First-principles data

Crystal & Case & Method & Remark & Result \\
\hline
amorphous InGaZnO4 & one He atom, at one cell's bottleneck, in a ring of 3 Ga, 2 In, 1 Zn and 6 O atoms, centred 1.22 Å from the nearest atom of the undisturbed glass, closest contact He to O 2.02 Å & transition-state theory on r2SCAN+rVV10 & not checked against measurements; a learned potential made the glass; bonds of the glass change; uncertain by an order of magnitude or more; a real film may be far more permeable & cell-specific log10 permeability (mol/(m s Pa), dilute gas, T = 25 °C) -39.3; cell-specific log10 permeability (mol/(m s Pa), dilute gas, T = 200 °C) -29.7; cell-specific log10 permeability (mol/(m s Pa), dilute gas, T = 400 °C) -24.9 \\
amorphous-phase Si$_3$N$_4$ & one Ar atom, in one cell's bottleneck window, ringed by 6 silicon and 6 nitrogen atoms, centered 1.3 Å from the nearest atom of the unperturbed matrix, closest approach 2.24 Å between argon and silicon & transition-state theory on r2SCAN+rVV10 & not checked against measurements; a learned potential made the glass; bonds of the glass change; a lower path may be missing; uncertain by an order of magnitude or more; a real film may be far more permeable & cell-specific log10 permeability (mol/(m s Pa), dilute gas, T = 25 °C) -155.2; cell-specific log10 permeability (mol/(m s Pa), dilute gas, T = 200 °C) -103.1; cell-specific log10 permeability (mol/(m s Pa), dilute gas, T = 400 °C) -76.7; cell-specific log10 permeability (mol/(m s Pa), dilute gas, T = 900 °C) -50.1 \\
amorphous Al2SiO5 & one triplet O2 molecule, at one cell's bottleneck, in a ring of 3 Al, 3 Si and 6 O atoms, centred 1.58 Å from the nearest atom of the undisturbed glass, closest contact O to O 2.38 Å & transition-state theory on r2SCAN+rVV10 & not checked against measurements; a learned potential made the glass; bonds of the glass change; the search can miss sites where the gas takes an electron or reacts; uncertain by an order of magnitude or more; a real film may be far more permeable & cell-specific log10 permeability (mol/(m s Pa), dilute gas, T = 25 °C) -46.9; cell-specific log10 permeability (mol/(m s Pa), dilute gas, T = 200 °C) -35.4; cell-specific log10 permeability (mol/(m s Pa), dilute gas, T = 400 °C) -29.5; cell-specific log10 permeability (mol/(m s Pa), dilute gas, T = 900 °C) -23.5 \\
amorphous SiO2 & one Cl2 molecule & transition-state theory on rev-vdW-DF2 on r2SCAN+rVV10 geometries & not checked against measurements; a learned potential made the glass; may hold only below about 10^2 Pa; uncertain by an order of magnitude or more; a real film may be far more permeable & median log10 gas permeability over 5 cells (mol·m⁻¹·s⁻¹·Pa⁻¹, dilute limit, 25 °C) -40.4 \\
Si$_{40}$O$_{70}$ model of amorphous SiOₓ with x = 1.75 & one H2O molecule, bottleneck geometry for a single cell: centre to nearest atom of the empty glass 2.43 Å, ring composition 8 Si and 7 O, shortest guest–glass separation H···O 1.85 Å & transition-state theory on r2SCAN+rVV10 & not checked against measurements; the glass is a bond-switching model; may hold only below about 10^3 Pa; uncertain by an order of magnitude or more; a real film may be far more permeable & cell-specific log10 permeability (mol/(m s Pa), dilute gas, T = 25 °C) -15.7 \\
F-doped silicon oxide (SiOF) with 7 at.% F (amorphous Si$_{36}$F$_8$O$_{68}$ model) & one H2O molecule, bottleneck site of one supercell, within a ring formed by 8 Si and 8 O atoms, centred 1.72 Å from the closest atom of the undistorted network, shortest contact H···F = 1.91 Å & transition-state theory on r2SCAN+rVV10 & not checked against measurements; the glass is a bond-switching model; may hold only below about 10^4 Pa; uncertain by an order of magnitude or more; a real film may be far more permeable & cell-specific log10 permeability (mol/(m s Pa), dilute gas, T = 25 °C) -18.7 \\
CH$_2$-bridged OSG (SiCOH) with CH$_2$ at 25% of the bridging sites (modeled as Si$_{32}$C$_{16}$O$_{48}$H$_{32}$) & one Xe atom, one cell's bottleneck, ring composition 10 Si, 3 C, 7 O, center 1.27 Å from the nearest unperturbed host atom, shortest guest–host distance 2.57 Å (Xe–H) & transition-state theory on r2SCAN+rVV10 & not checked against measurements; the glass is a bond-switching model; may hold only below about 10^4 Pa; uncertain by an order of magnitude or more; a real film may be far more permeable & cell-specific log10 permeability (mol/(m s Pa), dilute gas, T = 25 °C) -47.9 \\
amorphous-phase Nb$_2$O$_5$ & one Ne atom, bottleneck geometry for a single cell: centre to nearest atom of the empty glass 1.89 Å, ring composition 7 Nb and 7 O, shortest guest–glass separation Ne···O 2.26 Å & transition-state theory on r2SCAN+rVV10 & not checked against measurements; a learned potential made the glass; uncertain by an order of magnitude or more; a real film may be far more permeable & cell-specific log10 permeability (mol/(m s Pa), dilute gas, T = 25 °C) -35.0; cell-specific log10 permeability (mol/(m s Pa), dilute gas, T = 200 °C) -27.3; cell-specific log10 permeability (mol/(m s Pa), dilute gas, T = 400 °C) -23.3 \\
BPSG oxide with atomic ratios B/Si = 3/14 and P/Si = 2/14 (simulation cell Si$_{28}$B$_6$P$_4$O$_{75}$) & one CO molecule & transition-state theory on PBE0-D3(BJ) on r2SCAN+rVV10 geometries & not checked against measurements; the glass is a bond-switching model; uncertain by an order of magnitude or more; a real film may be far more permeable; in some cells what the saddle joins is unconfirmed, or the top is approximate, as no saddle converged & median log10 gas permeability over 5 cells (mol·m⁻¹·s⁻¹·Pa⁻¹, dilute limit, 25 °C) -29.7; median log10 gas permeability over 5 cells (mol·m⁻¹·s⁻¹·Pa⁻¹, dilute limit, 200 °C) -24.4; median log10 gas permeability over 5 cells (mol·m⁻¹·s⁻¹·Pa⁻¹, dilute limit, 400 °C) -21.6; median log10 gas permeability over 5 cells (mol·m⁻¹·s⁻¹·Pa⁻¹, dilute limit, 900 °C) -18.7 \\
glassy phosphosilicate network of composition Si$_{32}$P$_4$O$_{74}$ with 0.125 P atoms per Si & one HF molecule, closest guest–host pair H···O at 1.70 Å, in one cell's bottleneck, bounded by a ring of 7 Si, 2 P and 9 O and centred 2.3 Å from the nearest atom of the glass without the guest & transition-state theory on r2SCAN+rVV10 & not checked against measurements; the glass is a bond-switching model; may hold only below about 10^-1 Pa; uncertain by an order of magnitude or more; a real film may be far more permeable & cell-specific log10 permeability (mol/(m s Pa), dilute gas, T = 25 °C) -13.8 \\
amorphous-phase ZrO$_2$ & one Ne atom & transition-state theory on r2SCAN on r2SCAN+rVV10 geometries & not checked against measurements; a learned potential made the glass; uncertain by an order of magnitude or more; a real film may be far more permeable & median log10 gas permeability over 5 cells (mol·m⁻¹·s⁻¹·Pa⁻¹, dilute limit, 25 °C) -67.3; median log10 gas permeability over 5 cells (mol·m⁻¹·s⁻¹·Pa⁻¹, dilute limit, 200 °C) -47.5; median log10 gas permeability over 5 cells (mol·m⁻¹·s⁻¹·Pa⁻¹, dilute limit, 400 °C) -37.5 \\
C$_{96}$H$_{54}$ model of a-C:H at 36 at% H & one Xe atom, passing through the 24-membered carbon ring at one cell's bottleneck, centered 1.79 Å from the nearest atom of the glass before gas insertion, closest approach Xe to H 2.27 Å & transition-state theory on r2SCAN+rVV10 & not checked against measurements; the glass is a bond-switching model; uncertain by an order of magnitude or more; a real film may be far more permeable & cell-specific log10 permeability (mol/(m s Pa), dilute gas, T = 25 °C) -71.6; cell-specific log10 permeability (mol/(m s Pa), dilute gas, T = 200 °C) -50.5; cell-specific log10 permeability (mol/(m s Pa), dilute gas, T = 400 °C) -39.8 \\